Sr2PdIn3 (P3m1) by r2SCAN → calculated band gap 0.00 eV